Relaxed structures from a DFT study of interstitial O near the interface of amorphous Al2O3 on amorphous SiO2

They can include metastable forms and reference structures, such as a clean host or a free molecule. Learned potentials proposed many of the starting structures, and made any amorphous part.

A periodic cell (Al52O149Si35, charge +2), relaxed in r2SCAN:
236
Lattice="11 0 0 0 11 0 0 0 24.3453" pbc="T T T"
Al 2.354 8.413 0.044
Al 5.328 0.987 0.118
Al 2.499 2.877 0.119
O 2.842 6.333 0.181
O 1.004 1.954 0.348
Si 7.085 7.456 0.256
Si 8.862 5.214 0.374
O 4.154 8.707 0.361
O 4.065 2.156 0.501
Al 5.976 4.829 0.553
O 2.332 10.293 0.617
Al 10.603 2.978 0.72
Al 0.801 0.203 0.799
O 9.191 1.862 0.972
O 7.644 4.354 1.093
O 6.035 6.55 1.171
Al 9.82 7.787 1.252
O 8.061 8.324 1.27
O 9.865 0.636 1.413
O 9.512 6.057 1.637
Al 3.805 10.018 1.604
O 5.12 0.189 1.733
O 1.835 7.965 1.688
O 2.601 3.669 1.763
Al 2.366 6.292 1.917
O 5.431 4.099 2.049
Al 4.156 2.949 2.167
O 10.87 3.526 2.355
Al 8.503 1.207 2.6
O 10.514 8.54 2.62
O 0.735 10.81 2.584
O 7.459 10.821 2.804
O 1.137 5.506 2.903
Al 5.403 6.758 2.917
Al 1.298 9.132 2.912
Al 7.385 9.075 2.86
Al 7.108 4.101 2.972
Al 10.293 5.154 2.965
O 5.786 8.437 2.995
O 7.098 2.26 3.082
Al 1.487 3.673 3.197
O 3.655 6.405 3.184
O 3.1 9.797 3.192
Al 5.902 0.86 3.261
O 4.406 2 3.625
O 8.739 4.408 3.669
O 1.62 2.002 3.917
O 6.348 5.587 3.92
Al 0.335 0.824 3.953
O 9.627 1.381 3.95
O 8.385 8.378 4.104
O 10.159 6.259 4.325
O 2.731 4.066 4.438
Al 10.192 8.001 4.35
O 0.984 8.5 4.544
Al 3.871 10.239 4.7
O 5.539 10.832 4.688
Al 3.027 5.743 4.805
Al 3.152 2.325 4.986
Al 9.125 5.179 5.35
Al 9.418 2.358 5.418
O 10.863 3.35 5.389
O 0.239 10.864 5.478
O 2.98 0.509 5.579
O 3.56 8.772 5.651
O 4.413 5.686 5.824
Al 6.222 5.929 5.76
Al 7.878 8.204 5.817
O 8.385 3.634 6.05
O 7.997 6.375 5.993
Al 1.874 8.297 6.01
O 7.975 10.031 6.118
Al 6.5 0.018 6.227
O 1.998 6.556 6.159
O 6.104 7.714 6.184
O 9.839 8.333 6.199
Al 9.693 10.402 6.468
Al 1.602 0.127 6.599
O 6.582 1.664 6.592
O 9.512 1.224 6.74
O 3.54 2.941 6.677
O 10.294 5.475 6.726
Al 4.732 8.505 6.927
Al 0.006 3.926 7.026
O 6.116 4.584 7.02
Al 7.126 3.163 7.164
Al 4.357 4.53 7.275
O 5.597 9.991 7.271
O 1.685 9.499 7.374
Al 9.835 6.922 7.628
O 1.277 1.448 7.696
O 1.579 4.218 7.676
Al 1.865 5.93 7.901
O 10.12 10.478 8.207
Al 2.54 2.782 8.257
O 3.583 5.867 8.345
Al 10.526 1.307 8.35
O 10.145 3.108 8.367
O 0.471 6.967 8.463
O 8.761 8.12 8.523
O 3.995 8.751 8.553
O 8.732 5.693 8.746
O 7.379 3.29 8.96
O 4.27 3.591 8.963
Al 2.427 9.389 9.039
Al 5.704 9.619 9.018
Al 8.932 9.707 9.248
Al 8.998 4.044 9.347
O 7.321 10.386 9.349
Al 7.739 6.99 9.4
O 6.215 7.915 9.613
O 5.058 0.14 9.718
Al 5.845 3.644 9.836
O 1.931 2.721 9.936
O 2.43 10.869 9.978
Al 3.738 5.334 10.147
O 1.766 5.455 10.117
O 10.846 1.036 10.19
Al 0.681 6.885 10.247
O 1.897 8.211 10.324
O 5.626 5.29 10.388
Al 6.666 0.663 10.529
Al 1.593 1.243 10.842
O 8.303 1.24 10.915
O 9.804 4.16 10.889
O 9.512 9.883 10.862
O 5.921 2.415 11.114
O 7.779 6.751 11.135
O 4.004 6.864 11.139
Al 4.037 10.85 11.121
Si 9.661 0.437 11.221
Al 1.513 3.957 11.25
Al 5.86 6.974 11.219
O 10.314 7.281 11.171
Si 2.944 7.994 11.633
O 3.315 4.162 11.673
O 3.72 9.328 11.864
O 5.815 10.935 11.953
O 3.08 0.987 12.08
Si 9.054 7.095 12.144
O 0.945 2.403 12.203
O 7.602 3.994 12.217
Si 9.181 4.304 12.384
O 0.901 5.045 12.517
Si 6.44 2.984 12.607
O 10.193 0.648 12.729
O 2.009 7.421 12.799
O 6.029 7.799 12.766
O 9.268 5.77 13.038
O 8.588 8.274 13.137
Si 10.793 2.035 13.333
O 5.313 3.902 13.318
Si 3.705 4.038 13.275
O 9.747 3.232 13.418
Si 6.101 0.267 13.516
O 6.865 1.715 13.518
Si 1.638 6.019 13.56
Si 3.244 1.117 13.719
Si 7.094 8.438 13.794
O 3.12 2.705 14.004
O 3.048 5.315 14.03
O 6.907 10.036 14.13
O 4.66 0.515 14.198
O 2.131 0.222 14.453
O 0.64 6.394 14.745
O 0.169 1.773 14.869
O 7.032 7.71 15.233
Si 1.062 0.646 15.599
O 0.232 10.386 16.122
Si 10.959 6.532 16.189
O 9.789 5.435 16.445
O 10.314 8.005 16.401
O 1.834 1.309 16.828
Si 6.858 7.844 16.828
O 5.388 7.307 17.233
Si 10.671 9.349 17.226
O 7.085 9.423 17.249
O 1.129 6.316 17.268
O 8.127 1.196 17.583
O 1.726 3.775 17.625
O 7.785 6.733 17.552
Si 8.826 5.522 17.756
O 3.201 8.353 17.922
O 8.177 4.021 17.97
O 9.429 9.988 18.017
Si 7.944 10.59 18.033
Si 1.875 2.257 18.111
Si 1.86 5.263 18.227
O 3.413 5.714 18.26
Si 4.209 7.133 18.289
O 0.695 8.984 18.406
Si 7.984 2.518 18.58
O 3.292 2.025 18.863
O 9.736 6.08 18.99
Si 2.178 9.011 18.981
O 0.728 1.811 19.195
O 6.502 2.272 19.233
O 2.574 10.532 19.253
O 7.249 10.734 19.502
O 1.113 5.242 19.681
O 9.026 2.404 19.847
O 4.7 7.275 19.847
Si 3.303 0.795 19.918
Si 6.311 0.911 20.117
O 4.801 0.392 20.23
Si 10.673 5.73 20.263
O 2.302 8.119 20.335
Si 0.772 1.407 20.774
O 9.737 4.678 21.046
Si 3.629 7.51 21.045
O 10.94 0.071 21.142
O 2.347 1.232 21.185
Si 9.543 3.119 21.215
O 10.982 6.8 21.41
O 6.661 1.233 21.634
O 0.005 2.539 21.639
O 3.311 6.181 21.899
O 4.253 8.601 22.063
O 9.874 8.965 22.076
O 8.492 2.878 22.425
Si 10.124 10.508 22.426
Si 10.963 7.871 22.597
O 8.761 0.291 22.788
Si 7.703 1.517 22.801
O 1.472 8.381 22.916
O 2.439 4.057 23.25
Si 3.385 5.355 23.281
Si 5.002 9.16 23.341
O 5.035 10.734 23.35
O 6.44 8.427 23.528
O 4.916 4.9 23.586
O 10.968 10.501 23.804
O 7.959 6.284 23.861
O 10.008 4.296 24.133
O 10.44 7.416 24.059
O 6.856 1.705 24.16

A periodic cell (Al52O149Si35, charge +2), relaxed in r2SCAN:
236
Lattice="11 0 0 0 11 0 0 0 24.3453" pbc="T T T"
Al 2.357 8.415 0.043
Al 5.331 0.987 0.117
Al 2.502 2.878 0.117
O 2.846 6.332 0.18
O 1.006 1.954 0.346
Si 7.087 7.454 0.254
Si 8.865 5.214 0.372
O 4.157 8.707 0.359
O 4.067 2.155 0.499
Al 5.979 4.827 0.551
O 2.335 10.293 0.615
Al 10.605 2.977 0.718
Al 0.805 0.203 0.798
O 9.195 1.861 0.971
O 7.648 4.353 1.091
O 6.038 6.549 1.17
Al 9.822 7.787 1.25
O 8.062 8.323 1.268
O 9.868 0.634 1.411
O 9.514 6.057 1.636
Al 3.808 10.018 1.603
O 5.123 0.189 1.732
O 1.837 7.965 1.686
O 2.604 3.668 1.761
Al 2.368 6.291 1.914
O 5.434 4.097 2.046
Al 4.158 2.948 2.165
O 10.872 3.526 2.354
Al 8.505 1.206 2.598
O 10.516 8.54 2.619
O 0.737 10.809 2.582
O 7.461 10.82 2.802
O 1.139 5.505 2.901
Al 5.405 6.757 2.915
Al 1.3 9.131 2.91
Al 7.386 9.074 2.859
Al 7.111 4.099 2.97
Al 10.295 5.154 2.964
O 5.788 8.436 2.993
O 7.101 2.258 3.081
Al 1.489 3.672 3.195
O 3.657 6.404 3.183
O 3.102 9.796 3.19
Al 5.905 0.859 3.26
O 4.408 1.999 3.623
O 8.742 4.407 3.668
O 9.629 1.38 3.948
O 1.622 2 3.914
O 6.35 5.585 3.918
Al 0.338 0.823 3.951
O 8.386 8.377 4.102
O 10.161 6.258 4.323
Al 10.194 7.999 4.349
O 2.733 4.065 4.436
O 0.987 8.499 4.542
Al 3.873 10.238 4.698
O 5.541 10.831 4.687
Al 3.029 5.742 4.803
Al 3.154 2.324 4.984
Al 9.127 5.177 5.348
Al 9.421 2.356 5.416
O 10.865 3.349 5.387
O 0.241 10.863 5.476
O 2.982 0.508 5.577
O 3.562 8.77 5.649
O 4.415 5.685 5.823
Al 6.224 5.927 5.758
Al 7.88 8.202 5.815
O 8.387 3.632 6.048
O 7.999 6.373 5.991
Al 1.876 8.296 6.008
O 7.976 10.029 6.116
Al 6.502 0.017 6.226
O 2 6.555 6.158
O 6.106 7.713 6.183
O 9.841 8.332 6.197
Al 9.695 10.401 6.466
Al 1.604 0.125 6.598
O 6.584 1.662 6.591
O 9.514 1.222 6.738
O 3.542 2.939 6.675
O 10.296 5.473 6.724
Al 4.734 8.503 6.926
Al 0.008 3.924 7.025
O 6.118 4.582 7.018
Al 7.128 3.161 7.162
Al 4.359 4.528 7.273
O 5.599 9.989 7.27
O 1.687 9.498 7.372
Al 9.836 6.921 7.626
O 1.279 1.447 7.695
O 1.581 4.217 7.675
Al 1.866 5.928 7.899
O 10.122 10.477 8.206
Al 10.528 1.306 8.349
Al 2.543 2.781 8.255
O 3.585 5.865 8.344
O 10.147 3.106 8.365
O 0.473 6.966 8.461
O 8.763 8.119 8.522
O 3.997 8.749 8.551
O 8.734 5.692 8.744
O 7.38 3.289 8.958
O 4.272 3.588 8.961
Al 2.429 9.388 9.037
Al 5.705 9.618 9.016
Al 8.934 9.706 9.246
Al 9 4.042 9.346
O 7.323 10.385 9.348
Al 7.741 6.989 9.398
O 6.217 7.914 9.611
O 5.059 0.139 9.717
Al 5.847 3.643 9.834
O 1.933 2.72 9.935
O 2.432 10.868 9.977
Al 3.739 5.333 10.146
O 1.768 5.454 10.116
O 10.848 1.034 10.188
Al 0.683 6.884 10.245
O 1.899 8.21 10.322
O 5.627 5.288 10.386
Al 6.668 0.662 10.527
Al 1.594 1.242 10.84
O 8.305 1.238 10.913
O 9.806 4.159 10.888
O 9.514 9.882 10.861
O 5.923 2.414 11.112
O 7.781 6.75 11.134
O 4.006 6.863 11.137
Al 4.039 10.849 11.12
Si 9.662 0.436 11.22
Al 1.515 3.956 11.248
Al 5.862 6.973 11.217
O 10.316 7.28 11.169
Si 2.946 7.994 11.632
O 3.316 4.161 11.671
O 3.722 9.328 11.863
O 5.817 10.935 11.952
O 3.082 0.986 12.078
Si 9.056 7.094 12.142
O 0.947 2.401 12.201
O 7.604 3.992 12.217
Si 9.183 4.303 12.383
O 0.903 5.044 12.515
Si 6.442 2.983 12.606
O 10.194 0.648 12.727
O 2.011 7.42 12.798
O 6.031 7.798 12.765
O 9.27 5.77 13.037
O 8.59 8.273 13.135
Si 10.795 2.034 13.332
O 5.314 3.902 13.316
Si 3.707 4.038 13.273
O 9.749 3.231 13.417
Si 6.103 0.266 13.514
O 6.866 1.714 13.517
Si 1.639 6.018 13.559
Si 3.246 1.116 13.717
Si 7.096 8.438 13.793
O 3.122 2.704 14.002
O 3.05 5.315 14.029
O 6.91 10.036 14.128
O 4.661 0.514 14.196
O 2.132 0.222 14.45
O 0.642 6.394 14.744
O 0.171 1.773 14.868
O 7.034 7.71 15.232
Si 1.065 0.647 15.598
O 0.235 10.388 16.123
Si 10.96 6.533 16.187
O 9.79 5.438 16.444
O 10.317 8.007 16.399
O 1.84 1.312 16.824
Si 6.859 7.847 16.826
O 5.389 7.311 17.232
O 7.086 9.426 17.246
Si 10.672 9.351 17.225
O 1.131 6.317 17.267
O 8.129 1.198 17.581
O 1.728 3.776 17.624
O 7.787 6.736 17.551
Si 8.827 5.524 17.755
O 3.201 8.354 17.921
O 8.178 4.024 17.968
O 9.43 9.99 18.016
Si 7.946 10.593 18.03
Si 1.878 2.258 18.108
Si 1.861 5.264 18.227
O 3.415 5.716 18.259
Si 4.211 7.135 18.288
O 0.696 8.986 18.407
Si 7.986 2.521 18.578
O 3.294 2.026 18.861
O 9.737 6.081 18.988
Si 2.18 9.012 18.98
O 0.73 1.81 19.191
O 6.504 2.274 19.232
O 2.577 10.533 19.252
O 7.25 10.737 19.499
O 1.114 5.243 19.68
O 9.027 2.407 19.845
O 4.702 7.277 19.845
Si 3.305 0.797 19.917
Si 6.313 0.914 20.116
O 4.803 0.395 20.232
Si 10.674 5.732 20.262
O 2.303 8.12 20.335
Si 0.774 1.41 20.771
O 9.737 4.682 21.046
Si 3.631 7.511 21.044
O 10.94 0.074 21.14
O 2.349 1.235 21.183
Si 9.545 3.122 21.214
O 10.984 6.802 21.409
O 6.665 1.236 21.632
O 0.008 2.544 21.634
O 3.314 6.182 21.898
O 4.253 8.602 22.062
O 9.876 8.966 22.074
O 8.497 2.878 22.425
Si 10.127 10.509 22.424
Si 10.965 7.872 22.596
O 8.764 0.292 22.789
Si 7.706 1.518 22.801
O 1.474 8.382 22.916
O 2.442 4.056 23.248
Si 3.388 5.355 23.28
Si 5.005 9.159 23.339
O 5.04 10.733 23.348
O 6.441 8.424 23.525
O 4.92 4.899 23.584
O 10.973 10.502 23.801
O 7.961 6.283 23.859
O 10.012 4.296 24.132
O 10.441 7.417 24.058
O 6.858 1.707 24.158

A periodic cell (Al52O149Si35, charge +2), relaxed in r2SCAN:
236
Lattice="11 0 0 0 11 0 0 0 24.3453" pbc="T T T"
Al 5.381 1.006 0.113
Al 2.321 8.281 0.121
Al 2.476 2.854 0.166
O 2.882 6.295 0.209
Si 7.026 7.344 0.257
O 4.087 8.77 0.345
Si 8.885 5.105 0.394
O 1.067 1.894 0.509
O 4.068 2.131 0.526
Al 5.992 4.766 0.579
O 2.083 10.126 0.828
Al 0.474 0.136 0.863
Al 10.553 2.742 0.892
Al 9.805 7.715 0.938
O 10.33 9.481 1.053
O 7.651 4.32 1.177
O 5.97 6.49 1.196
O 8.042 8.181 1.241
O 9.684 1.276 1.261
Al 3.731 10.11 1.542
O 9.586 6.027 1.587
O 5.137 0.173 1.71
O 2.636 3.715 1.798
O 1.859 7.835 1.784
Al 2.416 6.171 1.957
O 5.449 4.043 2.08
Al 4.16 2.92 2.196
O 10.571 8.648 2.286
O 10.886 3.51 2.443
Al 8.574 1.157 2.593
O 7.512 10.767 2.739
O 0.615 10.873 2.692
Al 7.474 9.021 2.817
Al 1.425 9.263 2.785
Al 7.132 4.051 2.994
Al 10.33 5.155 2.961
O 1.182 5.474 3.01
Al 5.44 6.704 2.954
O 7.151 2.209 3.06
O 5.92 8.344 3.1
Al 5.957 0.818 3.228
Al 1.508 3.65 3.249
O 3.703 6.365 3.21
O 3.154 9.864 3.183
O 4.428 1.953 3.64
O 8.762 4.419 3.684
O 9.583 1.329 4.046
O 1.649 2 4.001
O 6.356 5.518 3.965
Al 0.318 0.871 4.053
O 8.543 8.467 4.098
O 10.166 6.297 4.291
O 0.945 8.563 4.415
O 2.79 4.046 4.471
Al 10.232 7.997 4.51
Al 3.915 10.286 4.701
O 5.599 10.823 4.678
Al 3.033 5.738 4.8
Al 3.195 2.322 5.027
Al 9.132 5.194 5.34
O 10.847 3.317 5.431
Al 9.38 2.356 5.469
O 3.027 0.515 5.634
O 3.562 8.796 5.609
O 0.257 10.879 5.561
Al 6.223 5.935 5.778
Al 7.876 8.226 5.798
O 4.399 5.726 5.862
Al 1.861 8.355 5.916
O 8.005 6.408 5.959
O 8.371 3.665 6.071
O 1.97 6.61 6.099
O 7.999 10.028 6.143
Al 6.526 0.032 6.232
O 6.111 7.73 6.183
O 9.884 8.321 6.268
Al 9.706 10.441 6.517
Al 1.637 0.145 6.648
O 6.594 1.681 6.589
O 3.557 2.955 6.723
O 10.298 5.492 6.716
O 9.488 1.241 6.81
Al 4.724 8.523 6.904
Al 10.99 3.936 7.048
O 6.109 4.61 7.049
Al 7.114 3.181 7.183
Al 4.349 4.559 7.304
O 5.598 10.005 7.259
O 1.701 9.486 7.355
O 1.283 1.468 7.731
O 1.572 4.249 7.678
Al 9.833 6.911 7.666
Al 1.851 5.972 7.824
O 10.139 10.482 8.248
Al 2.53 2.812 8.28
Al 10.529 1.323 8.388
O 10.149 3.128 8.402
O 3.543 5.898 8.351
O 0.474 6.947 8.484
O 4.005 8.757 8.538
O 8.771 8.12 8.557
O 8.718 5.696 8.749
O 7.365 3.298 8.979
O 4.254 3.643 9.005
Al 2.431 9.376 9.031
Al 5.708 9.625 9.008
Al 8.936 9.71 9.272
O 7.325 10.397 9.343
Al 8.985 4.051 9.371
Al 7.734 6.996 9.42
O 6.218 7.931 9.633
O 5.061 0.147 9.714
Al 5.841 3.662 9.868
O 1.93 2.726 9.959
O 2.428 10.861 9.97
O 10.845 1.04 10.219
Al 3.726 5.341 10.161
O 1.775 5.445 10.192
Al 0.695 6.871 10.265
O 1.904 8.206 10.322
O 5.631 5.309 10.405
Al 6.667 0.669 10.531
Al 1.595 1.238 10.848
O 8.3 1.251 10.916
O 9.78 4.171 10.914
O 9.498 9.889 10.891
O 5.917 2.425 11.137
O 4.01 6.872 11.147
Al 4.039 10.849 11.114
Si 9.651 0.444 11.242
O 7.786 6.758 11.152
Al 5.863 6.986 11.241
O 10.327 7.278 11.189
Al 1.529 3.946 11.289
Si 2.948 7.998 11.635
O 3.326 4.156 11.708
O 3.716 9.336 11.87
O 5.817 10.934 11.952
O 3.086 0.995 12.066
O 0.944 2.393 12.225
Si 9.061 7.102 12.159
O 7.593 4 12.263
Si 9.172 4.313 12.413
Si 6.433 2.984 12.637
O 0.899 5.03 12.556
O 10.168 0.657 12.752
O 2.014 7.413 12.796
O 6.026 7.796 12.795
O 9.269 5.781 13.06
O 8.593 8.282 13.15
Si 3.704 4.032 13.309
Si 10.786 2.036 13.354
O 9.752 3.243 13.443
O 5.31 3.894 13.364
Si 6.092 0.26 13.519
O 6.856 1.706 13.535
Si 1.645 6.024 13.577
Si 3.232 1.107 13.707
Si 7.098 8.44 13.81
O 3.11 2.691 14.019
O 3.044 5.311 14.063
O 6.902 10.037 14.141
O 4.644 0.5 14.192
O 2.099 0.2 14.4
O 0.642 6.436 14.744
O 0.157 1.76 14.889
O 7.056 7.729 15.259
Si 1.076 0.631 15.584
Si 10.938 6.543 16.176
O 0.256 10.39 16.166
O 9.755 5.451 16.376
O 10.3 8.015 16.415
O 1.921 1.313 16.755
Si 6.864 7.853 16.85
O 5.395 7.301 17.235
O 1.098 6.3 17.263
O 7.072 9.427 17.305
Si 10.667 9.35 17.252
O 8.115 1.194 17.587
O 1.696 3.763 17.576
O 7.799 6.75 17.578
Si 8.789 5.484 17.685
O 8.078 4.008 17.82
O 3.161 8.259 17.896
Si 1.876 2.245 18.049
O 9.422 9.994 18.038
Si 7.939 10.602 18.071
Si 1.864 5.242 18.187
O 3.429 5.654 18.196
Si 4.208 7.079 18.273
O 0.678 8.95 18.433
Si 7.943 2.549 18.531
O 3.267 2.036 18.855
O 9.711 5.886 18.957
Si 2.182 8.974 18.957
O 0.69 1.764 19.07
O 2.628 10.502 19.091
O 6.472 2.289 19.201
O 7.259 10.783 19.549
O 1.159 5.244 19.662
O 9.006 2.572 19.78
O 4.681 7.215 19.834
Si 3.279 0.755 19.851
Si 6.276 0.952 20.12
O 4.779 0.389 20.203
Si 10.704 5.726 20.213
O 2.333 8.156 20.352
Si 0.693 1.3 20.633
O 10.785 10.979 20.877
O 2.253 1.088 21.085
O 10.939 7.014 21.134
Si 3.642 7.5 21.052
Si 9.57 3.154 21.194
O 9.922 4.706 21.183
O 6.554 1.359 21.638
O 10.97 2.416 21.553
O 3.334 6.18 21.93
O 4.281 8.612 22.034
O 9.894 9.001 22.304
Si 10.107 10.594 22.308
O 8.478 2.908 22.363
Si 10.98 7.801 22.532
O 8.681 0.29 22.61
Si 7.688 1.55 22.751
O 1.448 8.272 22.993
O 2.463 4.024 23.274
Si 3.414 5.316 23.297
Si 4.99 9.154 23.34
O 5.076 10.73 23.363
O 0.102 10.931 23.506
O 4.944 4.852 23.597
O 6.385 8.34 23.55
O 10.382 7.02 23.819
O 7.885 6.137 23.89
O 6.928 1.712 24.17
O 9.94 4.037 24.249

A periodic cell (Al52O149Si35, charge -1, net moment 1 μB), relaxed in r2SCAN:
236
Lattice="11 0 0 0 11 0 0 0 24.3453" pbc="T T T"
Al 5.392 1.026 0.109
Al 2.493 2.861 0.137
Al 1.878 8.99 0.071
Si 7.062 7.527 0.289
O 3.864 8.931 0.255
O 0.966 2.052 0.361
Si 8.925 5.346 0.397
O 3.045 6.09 0.357
O 4.142 2.205 0.475
O 10.929 9.498 0.538
Al 6.025 4.926 0.57
O 2.19 10.672 0.647
Al 0.417 0.318 0.781
Al 10.507 2.908 0.849
O 7.679 4.479 1.148
Al 9.971 7.967 1.079
O 9.672 1.384 1.209
O 6.022 6.631 1.222
O 8.11 8.403 1.214
Al 3.658 10.221 1.55
O 5.126 0.215 1.715
O 9.541 6.198 1.659
O 1.838 8.127 1.653
O 2.624 3.589 1.786
Al 2.409 6.471 1.91
O 5.453 4.161 2.049
Al 4.206 2.978 2.146
O 10.868 3.612 2.428
Al 8.559 1.259 2.559
O 0.513 10.924 2.625
O 10.506 8.468 2.668
Al 7.464 9.104 2.832
O 7.521 10.855 2.775
O 1.209 5.598 2.875
Al 1.172 9.264 2.898
O 7.125 2.299 3.002
Al 7.146 4.168 2.957
Al 10.32 5.263 2.959
Al 5.422 6.835 2.952
O 5.863 8.494 3.037
Al 5.946 0.887 3.223
Al 1.518 3.743 3.161
O 3.669 6.56 3.232
O 3.026 9.962 3.166
O 4.441 2.041 3.627
O 8.746 4.473 3.693
O 1.636 2.07 3.947
Al 0.3 0.955 4
O 9.56 1.407 4.015
O 6.336 5.637 3.952
O 8.406 8.406 4.124
O 2.75 4.138 4.435
O 10.234 6.266 4.394
Al 10.2 7.994 4.367
O 0.964 8.621 4.554
Al 3.86 10.337 4.654
O 5.553 10.881 4.669
Al 3.033 5.816 4.772
Al 3.15 2.398 4.975
Al 9.133 5.202 5.35
Al 9.369 2.371 5.481
O 10.852 3.269 5.499
O 0.223 10.958 5.526
O 2.999 0.576 5.609
O 3.567 8.854 5.609
Al 6.215 5.962 5.768
Al 7.878 8.235 5.812
O 4.391 5.757 5.85
O 8.006 6.407 6.029
Al 1.886 8.379 5.973
O 8.344 3.672 6.075
O 1.986 6.638 6.13
O 7.966 10.058 6.135
Al 6.495 0.06 6.216
O 6.107 7.75 6.198
O 9.831 8.357 6.232
Al 9.687 10.434 6.482
Al 1.607 0.194 6.604
O 6.536 1.696 6.623
O 3.511 3.007 6.696
O 9.435 1.236 6.815
O 10.281 5.477 6.77
Al 4.724 8.561 6.886
Al 10.966 3.931 7.076
O 6.082 4.631 7.056
Al 7.084 3.197 7.174
Al 4.318 4.591 7.276
O 5.593 10.032 7.267
O 1.695 9.547 7.364
Al 9.796 6.932 7.617
O 1.265 1.477 7.744
O 1.533 4.265 7.721
Al 1.819 5.983 7.819
O 10.129 10.477 8.227
Al 2.508 2.838 8.264
Al 10.495 1.317 8.364
O 10.118 3.115 8.428
O 3.512 5.902 8.36
O 0.448 6.986 8.475
O 3.994 8.768 8.531
O 8.752 8.125 8.56
O 8.688 5.699 8.783
O 7.337 3.303 8.984
O 4.23 3.643 9.001
Al 2.421 9.397 9.018
Al 5.705 9.627 9.002
Al 8.928 9.718 9.257
O 7.317 10.405 9.343
Al 8.959 4.054 9.373
Al 7.725 7.006 9.435
O 5.049 0.137 9.723
O 6.208 7.938 9.656
Al 5.808 3.663 9.856
O 1.911 2.751 9.959
O 2.417 10.868 9.979
Al 3.69 5.351 10.143
O 10.822 1.038 10.21
O 1.737 5.472 10.227
Al 0.665 6.895 10.248
O 1.882 8.229 10.32
O 5.601 5.303 10.425
Al 6.659 0.66 10.527
Al 1.572 1.255 10.818
O 8.28 1.247 10.948
O 9.753 4.165 10.927
O 9.496 9.879 10.876
O 5.9 2.419 11.133
O 3.99 6.887 11.137
Al 4.013 10.837 11.104
Si 9.634 0.428 11.235
O 7.768 6.756 11.171
Al 5.843 6.981 11.247
O 10.315 7.264 11.217
Al 1.5 3.97 11.301
Si 2.916 7.998 11.634
O 3.309 4.158 11.71
O 3.666 9.344 11.9
O 3.103 1.027 12.038
O 5.806 10.912 11.952
O 0.928 2.368 12.213
Si 9.044 7.086 12.175
O 7.572 3.991 12.291
Si 9.155 4.3 12.425
Si 6.415 2.963 12.631
O 0.891 4.944 12.652
O 10.157 0.636 12.751
O 1.991 7.38 12.786
O 5.996 7.76 12.825
O 9.249 5.765 13.082
O 8.566 8.256 13.183
Si 10.773 2.021 13.338
Si 3.684 4.023 13.304
O 9.72 3.209 13.444
O 5.288 3.858 13.372
Si 6.066 0.237 13.516
O 6.83 1.683 13.538
Si 1.64 5.99 13.589
Si 3.213 1.104 13.675
Si 7.066 8.407 13.835
O 3.083 2.681 14.019
O 3.068 5.313 14.073
O 4.615 0.488 14.187
O 6.861 10.011 14.159
O 2.062 0.167 14.31
O 0.699 6.443 14.798
O 0.162 1.756 14.876
O 7.024 7.713 15.297
Si 1.077 0.6 15.527
O 0.219 10.395 16.132
Si 10.994 6.508 16.229
O 9.789 5.434 16.402
O 10.385 7.986 16.494
O 2.017 1.244 16.652
Si 6.855 7.792 16.898
O 1.123 6.193 17.328
O 5.416 7.164 17.293
Si 10.693 9.368 17.27
O 7.043 9.368 17.37
O 8.118 1.143 17.581
O 1.651 3.638 17.591
O 7.843 6.717 17.596
Si 8.836 5.455 17.722
O 8.139 3.967 17.834
O 3.109 8.026 17.831
Si 1.879 2.106 17.994
O 9.413 9.951 18.043
Si 7.928 10.561 18.1
Si 1.864 5.102 18.238
O 3.445 5.472 18.241
Si 4.199 6.921 18.299
O 0.764 9.104 18.434
Si 7.966 2.501 18.533
O 0.678 1.464 18.895
O 3.235 1.946 18.861
Si 2.281 8.906 18.889
O 3.006 10.338 18.892
O 9.75 5.851 18.998
O 6.475 2.285 19.163
O 7.247 10.789 19.571
O 1.152 5.086 19.7
Si 3.328 0.62 19.798
O 9.01 2.468 19.792
O 4.639 7.139 19.852
Si 6.31 1 20.161
O 4.808 0.485 20.333
Si 10.713 5.601 20.276
O 2.339 8.155 20.321
Si 0.648 1.118 20.496
O 10.532 10.994 20.808
O 2.166 0.717 20.937
Si 3.63 7.511 21.092
Si 9.679 3.007 21.184
O 9.846 4.588 21.183
O 0.007 6.82 21.248
O 0.187 2.431 21.301
O 6.686 1.491 21.625
O 3.333 6.233 22.009
O 4.313 8.688 21.954
O 9.899 8.884 22.176
Si 9.989 10.47 22.261
O 8.838 2.563 22.481
Si 10.974 7.729 22.573
O 8.508 10.976 22.669
Si 7.761 1.401 22.81
O 1.446 8.299 22.913
O 2.598 3.985 23.201
O 0.054 0.021 23.347
Si 4.877 9.241 23.34
O 5.058 10.817 23.294
Si 3.499 5.312 23.352
O 5.078 4.913 23.512
O 6.286 8.475 23.633
O 7.883 6.326 23.881
O 10.382 7.061 23.928
O 6.991 1.636 24.203
O 9.932 4.236 24.233
